First-principles data

We ran PBEsol on Co3MoSi5 [P3m1] and found that its V/N is 13 Å³ per atom.

When Ni3PdTi2HfP4 [Pm] (+2% biaxial strain in the (001) plane) is calculated with HSE06, the computed bandgap is 0.0 eV.